[PBE0-D3(BJ)//ωB97X-D3(BJ)] cleavage of the RhO–H bond in gas-phase Rh(O)H (remark: not checked against measurements): 0 K bond dissociation energy = 2.44 eV
[ωB97M-V//ωB97X-D3(BJ)] cleavage of the IrHCl–Cl bond in gas-phase IrHCl2 (remark: not checked against measurements): 0 K bond dissociation energy = 3.70 eV
[PBE0-D3(BJ)//ωB97X-D3(BJ)] Zn(NCO)2 → Zn(NCO) + NCO (gas phase) (remark: not checked against measurements): 0 K bond dissociation energy = 4.33 eV
[PBE0-D3(BJ)//ωB97X-D3(BJ)] gas-phase dissociation MoCl2(PMe3) → MoCl2 + PMe3 (remark: not checked against measurements): 0 K bond dissociation energy = 1.90 eV
[PBE0-D3(BJ)//ωB97X-D3(BJ)] cleavage of the CHF2CF–H bond in gas-phase CHF2CHF, parent molecule: 1,2,2-trifluoroethyl radical (remark: not checked against measurements): 0 K bond dissociation energy = 4.26 eV
[r2SCAN-D4//ωB97X-D3(BJ)] the gas-phase dissociation BCl2(OiPr) → BCl2 + OiPr (remark: not checked against measurements): 0 K bond dissociation energy = 5.54 eV
[PBE0-D3(BJ)//ωB97X-D3(BJ)] cleavage of the RhF4–F bond in gas-phase RhF5 (remark: not checked against measurements): 0 K bond dissociation energy = 1.44 eV
[PBE0-D3(BJ)//ωB97X-D3(BJ)] cleavage of the MoI3–I bond in gas-phase MoI4 (remark: not checked against measurements): 0 K bond dissociation energy = 2.34 eV
[B2GP-PLYP-D3(BJ)//ωB97X-D3(BJ)] gas-phase dissociation GeMe(NH2)2 → GeMe(NH2) + NH2 (remark: not checked against measurements): 0 K bond dissociation energy = 1.88 eV
[r2SCAN-D4//ωB97X-D3(BJ)] gas-phase dissociation AlH2(SiMe3) → AlH2 + SiMe3 (remark: not checked against measurements): 0 K bond dissociation energy = 2.67 eV
[PBE0-D3(BJ)//ωB97X-D3(BJ)] gas-phase dissociation Bi(OtBu) → Bi + OtBu (remark: not checked against measurements): 0 K bond dissociation energy = 2.24 eV
[B2GP-PLYP-D3(BJ)//ωB97X-D3(BJ)] gas-phase dissociation TiCl(NMe2) → Ti(NMe2) + Cl (remark: not checked against measurements; a ground state's spin is unsure): 0 K bond dissociation energy = 5.17 eV
[B2GP-PLYP-D3(BJ)//ωB97X-D3(BJ)] cleavage of the BiI2–I bond in gas-phase BiI3 (remark: not checked against measurements): 0 K bond dissociation energy = 1.98 eV
[PBE0-D3(BJ)//ωB97X-D3(BJ)] gas-phase dissociation BCl2(OMe) → BCl2 + OCH3 (remark: not checked against measurements): 0 K bond dissociation energy = 5.57 eV
[B2GP-PLYP-D3(BJ)//ωB97X-D3(BJ)] gas-phase dissociation IrCp(PH3) → Ir(PH3) + Cp (remark: not checked against measurements): 0 K bond dissociation energy = 3.30 eV
[ωB97M-V//ωB97X-D3(BJ)] W(C6H6)2 → W(C6H6) + C6H6 (gas phase) (remark: not checked against measurements; a ground state's spin is unsure): 0 K bond dissociation energy = 4.10 eV